First-principles data

r2SCAN+rVV10 predicts that a Si dangling bond (backed by three O) near the interface of SiO2 on Si(001) (3.1 Å into the amorphous SiO2 from interface 1, total charge 0, reaction: Si• + HF → Si-F + H) (remark: one path at one site in one model; not checked against measurements) has a forward reaction barrier of 0.86 eV.

HISS predicts that a Ge-centred dangling bond with O₂Ge back-bonds near the interface of GeO₂ on Ge(001), model #2 (1.1 Å into the amorphous GeO2 from interface 1, total charge 0, reaction: Ge-H + H2O → Ge-OH + H2) (remark: one path at one site in one model; an end point may not be fully relaxed; more than one step, with one saddle converged; not checked against measurements) has a forward reaction barrier of 1.55 eV.